Calculated properties

Within HISS, Au at an interstitial site (Au_{i}) in m-HfO2 (N↑ − N↓ equivalent to 0 μB at q = +1 and 1 μB at q = 0) (remark: one charge is never the lowest (negative U)) is found to have a mass-weighted displacement ΔQ between the charge states (+1/0) of 2.92 amu^½ Å and a largest displacement of an atom between the charge states (+1/0) of 0.22 Å.